First-principles data

crystal, symmetry, system, functional, remark, isotropic ⁹¹Zr hyperfine coupling a [MHz]
ordered Hf0.5Zr0.5O2, Pc, "yttrium incorporated on the hafnium sublattice (YHf), polar orthorhombic phase, Hf and Zr in alternate (001) planes, charge 0, spin 1/2, about C1 symmetry, nucleus: Zr with 7 O at 2.05 to 2.23 Å, 3.16 Å from the atom with the most spin", PBEsol on HSE06 geometries, "a lower, rearranged state exists; the defect's images may have set the spin's place; the isotropic part is numerically unsure by about 3 MHz; the isotropic part lacks core polarization", 3.16
monoclinic ZrO2, -, "carbon–chlorine defect pair (CO–ClO), charge -2, spin 1/2, on the O site with 4 Zr at a mean 2.21 Å and the O site with 3 Zr at a mean 2.09 Å, about C1 symmetry, nucleus: Zr with 6 O at 2.11 to 2.28 Å and 1 Cl at 2.41 Å, with the most spin", PBEsol on HSE06 geometries, "hardly checked against measurements for such a metal; much of the isotropic part may be the PAW potential's error; the isotropic part is numerically unsure by about 3 MHz; the orbital term is left out, and may be large; the isotropic part lacks core polarization", 34.8
zircon (ZrSiO4), -, "fluorine–nitrogen defect pair (FO–NO), charge +1, spin 1/2, about Cs symmetry, nucleus: Zr with 6 O at 2.07 to 2.25 Å, 1 N at 2.22 Å and 1 F at 2.61 Å, 2.22 Å from the atom with the most spin", r²SCAN on HSE06 geometries, the isotropic part is numerically unsure by about 3 MHz; the isotropic part lacks core polarization; in a test radical the isotropic part was over 25% off the all-electron value, 15.2
wurtzite AlN, P63mc, "S on N's site next to Zr on Al's site, charge 0, spin 1, about C3v symmetry, nucleus: Zr with 4 N at 2.12 to 2.46 Å and 1 S at 2.43 Å, part of the defect and with the most spin", PBEsol on HSE06 geometries, "hardly checked against measurements for such a metal; much of the isotropic part may be the PAW potential's error; the isotropic part is numerically unsure by about 3 MHz; the orbital term is left out, and may be large; the isotropic part lacks core polarization", 52.7
quartz (SiO2), P3_221, "carbon–zirconium defect pair (CO–ZrSi), charge +1, spin 1/2, about C1 symmetry, nucleus: Zr with 5 O at 1.89 to 2.58 Å and 1 C at 2.13 Å, part of the defect, 2.13 Å from the atom with the most spin", r²SCAN on HSE06 geometries, "a lower, rearranged state exists; the isotropic part is numerically unsure by about 3 MHz; the isotropic part lacks core polarization; in a test radical the isotropic part was over 25% off the all-electron value", 19.2
rock-salt MgO, -, "zirconium incorporated on the magnesium sublattice (ZrMg), charge 0, spin 1, about D4h symmetry, nucleus: Zr with 6 O at 2.21 to 2.28 Å, part of the defect and with the most spin", DD-PBE0 on HSE06 geometries, "hardly checked against measurements for such a metal; much of the isotropic part may be the PAW potential's error; the isotropic part is numerically unsure by about 3 MHz; the orbital term is left out, and may be large; the isotropic part lacks core polarization", 146
monoclinic HfO2, -, "lutetium–zirconium defect pair (LuHf–ZrHf), charge +1, spin 1, about C1 symmetry, nucleus: Zr with 7 O at 2.07 to 2.18 Å, part of the defect, 3.69 Å from the atom with the most spin", DD-PBE0 on HSE06 geometries, the isotropic part is numerically unsure by about 3 MHz; the isotropic part lacks core polarization, 5.70